DFT-HSE06 gives O-site H (H_O) in an amorphous InGaZnO₄ model cooled at 270 K/ps (mean over 5 sites with 1 In + 1 Ga + 2 Zn around the site) (remark: a learned potential made the glass; not checked against measurements; leaves out levels buried in the valence band; some of its traps are shallow in r2SCAN, and may ionise in a larger cell) an occupied defect Kohn–Sham eigenvalue relative to the CBM, charge -1 of -0.87 eV.

DD-PBE0 predicts that a-In-Zn-O (In:Zn = 1:1) containing an H_i defect (mean value over the sites) (remark: a learned potential made the glass; not checked against measurements; leaves out levels buried in the valence band, so may be too shallow; some of its traps are shallow in r2SCAN, and may ionise in a larger cell) has a filled Kohn-Sham defect level relative to the conduction band minimum (charge -1, as a hydroxyl beside two trapped electrons) of -1.17 eV.